Calculated properties

- amorphous InGaZnO4 (cooled at 3 K/ps), H atom (neighbours Zn at 1.74 Å (which has 4 O), In at 2.45 Å (5 O); nearest O at 2.28 and 2.50 Å) with the most spin in its sphere at interstitial H (charge 0; as H on metal; nearest metals Zn at 1.7 Å, In at 2.4 Å, Ga at 2.5 Å, Ga at 2.6 Å and In at 3.0 Å): LAK on r2SCAN geometries (remark: a learned potential made the glass; this form is never the stable one in HSE06) site-projected s spin magnetisation (PAW sphere) 0.249 electrons
- a-In–Ga–Zn–O with cation ratio In:Ga:Zn = 1:2:1, H atom (neighbours Zn at 1.86 Å (which has 3 O), In at 2.09 Å (5 O); nearest O at 2.67 and 2.71 Å; H at 0.930 Å) at an O vacancy holding two H (charge +1; as H2; the missing O was bonded to 2 In, 1 Ga and 1 Zn; nearest metals Zn at 2.3 Å, In at 2.3 Å, In at 2.5 Å, Ga at 2.5 Å and In at 3.3 Å): LAK on r2SCAN geometries (remark: a learned potential made the glass; this form is never the stable one in HSE06) site-projected s spin magnetisation (PAW sphere) 0.057 electrons
- Ga2O3 with an amorphous structure, Ga atom (neighbours O at 1.79, 1.84, 1.87 and 1.87 Å; nearest metal Ga at 2.75 Å; 2.57 Å from the defect) at interstitial H (charge 0; as unbonded H; nearest metals Ga at 2.6 Å, Ga at 2.9 Å, Ga at 2.9 Å, Ga at 2.9 Å and Ga at 3.0 Å): HSE06 on r2SCAN geometries (remark: a learned potential made the glass; the structure isn't a minimum in HSE06; this form is never the stable one in HSE06) site-projected s spin magnetisation (PAW sphere) -0.002 electrons, l = 1 projected spin population in the atom's PAW augmentation sphere -0.002 electrons, d-orbital spin population in the atom's PAW sphere 0.002 electrons